Computed values

## α-cristobalite SiO2(101) with 4.9 single silanols per nm², band of the torsion of SeH bonded to Hf (one mode per cell) at the reacting site after the step O-HfCl3* + H2Se → O-HfCl2(SeH)* + HCl (earlier: HfCl4 binds at O-H and loses Cl as HCl), 1.6 nm² cell
DFT (PBEsol) results
remark: not checked against measurements; the product may have lower forms; less sure, as it couples to atoms that were held; rough, from few k-points
total in-plane IR intensity per cell (both components added): 5.3 km/mol